[evGW0@r²SCAN] Ba2ZnO3 (#71): computed direct band gap = 3.649 eV